{"compound": "2H-WSe2:Ta (P63/mmc, [Ta] = 6.7×10²⁰ cm⁻³, 4.17% of W sites)", "system": "neutral dopants periodically arranged in the layered bulk, cell fixed to the undoped r2SCAN+rVV10 one, spin-orbit interaction omitted", "method": "LAK on r²SCAN+rVV10 geometries", "remark": "not checked against measurements; the sampled k-points may miss some valleys", "εv − εF [eV]": 0.268, "conduction band minimum relative to the Fermi level [eV]": 1.427}
{"compound": "2H-MoTe2 (P63/mmc) with Ta on 3.12% of the Mo sites (4.1×10²⁰ cm⁻³)", "system": "bulk layered crystal, periodic array of neutral dopants, at the undoped r2SCAN+rVV10 lattice, no spin-orbit coupling", "method": "r²SCAN on r²SCAN+rVV10 geometries", "remark": "not checked against measurements", "Fermi level depth below the valence band maximum (undoped host, rigid-band approximation, same hole concentration) [eV]": 0.121, "rigid-band density of states at the Fermi level of the undoped host at the same hole concentration [per eV per cm³]": 7.3e+21}
{"compound": "hexagonal SiC (4H, P6₃mc) containing 7.6×10²⁰ Ga atoms/cm³ in place of 1.56% of the Si atoms", "system": "neutral dopant in a periodic supercell, hexagonal site with 4 C neighbors, undoped r2SCAN lattice parameters, 3m site symmetry, without SOC", "method": "r2SCAN meta-GGA", "remark": "not checked against measurements; another form is close in energy, and other methods may prefer it", "E_VBM − EF of the pure host at equal hole concentration with a homogeneous compensating background charge [eV]": 0.134}
{"compound": "SiGe (F-43m) with Al on 1.56% of the Si sites (3.7×10²⁰ cm⁻³)", "system": "ordered alloy, periodic array of neutral dopants, at the undoped r2SCAN lattice, no spin-orbit coupling", "method": "TASK on r²SCAN geometries", "remark": "not checked against measurements", "εv − εF [eV]": 0.207, "conduction band minimum relative to the Fermi level [eV]": 1.276}
{"compound": "F-43m phase of GaAs with Cd-for-Ga substitution at 6.25% of the Ga positions (doping level 1.4×10²¹ cm⁻³)", "system": "neutral dopants on a regular lattice, r2SCAN cell of the dopant-free crystal, SOC off", "method": "HSE06 on r²SCAN geometries", "remark": "not checked against measurements", "εv − εF [eV]": 0.318, "conduction band minimum relative to the Fermi level [eV]": 1.561}
{"compound": "Si3Ge (P-4m2) with Ga on 2.08% of the Si sites (7.5×10²⁰ cm⁻³)", "system": "ordered alloy, periodic array of neutral dopants, site beside 2 Si and 2 Ge, at the undoped r2SCAN lattice, site symmetry mm2, no spin-orbit coupling", "method": "LAK on r²SCAN geometries", "remark": "not checked against measurements; another form is close in energy, and other methods may prefer it", "εv − εF [eV]": 0.259, "conduction band minimum relative to the Fermi level [eV]": 1.125}
{"compound": "F-43m phase of GaAs with Ge-for-As substitution at 6.25% of the As positions (doping level 1.4×10²¹ cm⁻³)", "system": "neutral dopants on a regular lattice, r2SCAN cell of the dopant-free crystal, SOC off", "method": "HSE06 on r²SCAN geometries", "remark": "not checked against measurements", "εv − εF [eV]": 0.322, "conduction band minimum relative to the Fermi level [eV]": 1.547}
{"compound": "F-43m phase of InP with C-for-P substitution at 6.25% of the P positions (doping level 1.2×10²¹ cm⁻³)", "system": "non-SOC calculation, ordered array of charge-neutral dopants, undoped r2SCAN+rVV10 cell parameters", "method": "HSE06 on r²SCAN geometries", "remark": "not checked against measurements", "εv − εF [eV]": 0.279, "conduction band minimum relative to the Fermi level [eV]": 1.449}